DFT results

When In_Si near the a-SiO₂/a-InGaZnO₄ interface (0.3 Å into the amorphous SiO2 from interface 2, at a site bonded to 4 O) is calculated with HISS (remark: one site in one model; involves a charge at which the stack's own anions bond to each other; the same calculation in HSE06 missed its lab check), the Hubbard U of the defect level, U_eff, with q = 0 as the middle charge state is 0.45 eV.

When In on Si's site next to interstitial O in diamond cubic Si (Fd-3m) (net spin 0 μB at charge +1 and 1 μB at charge 0) is calculated with DD-r2SCAN, the generalized coordinate change ΔQ, charge states +1/0 is 3.01 amu^½ Å and the peak atomic displacement for the +1/0 charge-state pair is 0.24 angstrom.